AgHg6InSi4O4F24 (space group P1), (221) surface by DFT (r2SCAN) -> γ_surf 0.3 J m⁻²